Calculated properties

Crystal & Space group & Case & Theory & Remark & Result \\
\hline
In6WO12 & R-3 & +1% uniaxial strain along [11-20] & PBEsol & - & E(ε) − E(0) 0.467 meV per atom; uniaxial stress (+ tensile, − compressive) 1.485 GPa \\
Ta$_2$VSi$_6$ & C222 & (001) plane strained biaxially by -1.5% & SevenNet-l3i5 (machine-learned potential) & - & E(ε) − E(0) 5.340 meV per atom; direction-averaged in-plane stress σ$_{ip}$ (positive for tension) -4.086 GPa \\
Y$_2$C$_2$IBr & - & nanosheet, uniaxially strained by +2% along a shortest lattice vector & CHGNet 0.3.0 (machine-learned potential) & - & E(ε) − E(0) 0.645 meV per atom; 2D uniaxial stress σ (positive in tension) 0.439 N/m \\
SrPbF$_4$ & R$\bar{3}$m & (0001) plane strained biaxially by -1% & MACE-MPA-0 (machine-learned potential) & - & E(ε) − E(0) 1.097 meV per atom; direction-averaged in-plane stress σ$_{ip}$ (positive for tension) -1.018 GPa \\
PbF2 & Fm-3m & -2.4% biaxial strain in the (001) plane & vdW-DF & - & E(ε) − E(0) 6.827 meV per atom; direction-averaged in-plane stress σ$_{ip}$ (positive for tension) -2.446 GPa \\
Pb$_2$ZrTiO$_6$ & P4mm & (001) plane strained biaxially by -2.4% & PET-OMat-S (machine-learned potential) & - & E(ε) − E(0) 3.370 meV per atom; direction-averaged in-plane stress σ$_{ip}$ (positive for tension) -1.762 GPa \\
alpha-WO$_3$ & P4/nmm & (001) plane strained biaxially by -1% & LDA & - & E(ε) − E(0) 4.664 meV per atom; direction-averaged in-plane stress σ$_{ip}$ (positive for tension) -4.833 GPa \\
Ni$_3$Sn$_2$ & Pnma & (001) plane strained biaxially by -2% & PET-MAD-S 1.6 (machine-learned potential) & - & E(ε) − E(0) 9.898 meV per atom; direction-averaged in-plane stress σ$_{ip}$ (positive for tension) -5.575 GPa \\
LiBiCl$_6$ & R$\bar{3}$ & +1% strain applied along the [0001] axis & PBE & - & E(ε) − E(0) 0.146 meV per atom; uniaxial stress (+ tensile, − compressive) 0.189 GPa \\
B3N2P & Cm & -1.2% uniaxial strain along [010] & PBEsol & - & E(ε) − E(0) 2.031 meV per atom; uniaxial stress (+ tensile, − compressive) -7.076 GPa \\
GaAlP2 & R3m & +3% biaxial strain in the (0001) plane & MACE-MPA-0 (machine-learned potential) & - & E(ε) − E(0) 20.89 meV per atom; direction-averaged in-plane stress σ$_{ip}$ (positive for tension) 5.151 GPa \\
Al3As2Sb & Imm2 & +2% uniaxial strain along [010], other dimensions held & PBEsol & - & E(ε) − E(0) 3.516 meV per atom; uniaxial stress (+ tensile, − compressive) 2.280 GPa \\
CoNiO$_2$ & P2/m & (100) plane strained biaxially by +2.4% & rigid-ion Morse (force field) & doubtful & E(ε) − E(0) 11.38 meV per atom; direction-averaged in-plane stress σ$_{ip}$ (positive for tension) 7.851 GPa \\
VSeTe & - & nanosheet, +0.75% in-plane uniaxial strain perpendicular to the shortest lattice vector & SevenNet-l3i5 (machine-learned potential) & - & E(ε) − E(0) 0.299 meV per atom; 2D uniaxial stress σ (positive in tension) 0.373 N/m \\
WMo$_3$S$_2$Se$_6$ & Cm & (100) plane strained biaxially by -4.5%, remaining dimensions unchanged & PET-MAD-S 1.6+D3(BJ) (machine-learned potential) & - & E(ε) − E(0) 60.23 meV per atom; direction-averaged in-plane stress σ$_{ip}$ (positive for tension) -11.32 GPa \\
TaNbRu$_2$ & P4/mmm & (001) plane strained biaxially by -1.6% & PET-OMat-S (machine-learned potential) & - & E(ε) − E(0) 7.978 meV per atom; direction-averaged in-plane stress σ$_{ip}$ (positive for tension) -4.965 GPa \\